crystal	symmetry	functional	magnetic anisotropy constant [MJ/m³]	magnetic anisotropy energy [meV per magnetic atom]
C₇H₈MnN₄O₃	P1̄	r2SCAN with spin–orbit coupling	0.0026	0.0035